DFT results

Within r²SCAN, a (20-1) slab of Ta$_{3}$Hf$_{5}$N$_{12}$ (Pm, #6) is found to have a surface energy σ of 1.45 J/m^2. A (10-2) slab of PtZn$_{2}$O$_{4}$ (P2/c, #13) was studied in r²SCAN (remark: may be polar), where its surface energy σ equals 1.46 J/m^2.